| compound | space group | method | result | experiment |
|---|---|---|---|---|
| CuPtMo2S6 | No. 164 | r2SCAN+rVV10 | D_calc 6.13 g/cm^3; Fermi-level density of states 0.18 per eV per atom | - |
| brizziite (NaSbO3) | - | r²SCAN | D_calc 4.94 g/cm^3; ΔE vs. competing phases -86 meV atom⁻¹; cohesive energy 4.22 eV per atom | density = 4.95 g/cm³ (brizziite, calculated from X-ray cell) |